Computed values

three-coordinate oxygen vacancy neighboring titanium in HfO₂ at a relative chemical potential Δμ(O) of −3.7 eV by r2SCAN (Freysoldt) (remark: Fermi level 2 eV below the conduction edge) -> formation energy of the defect 1.96 eV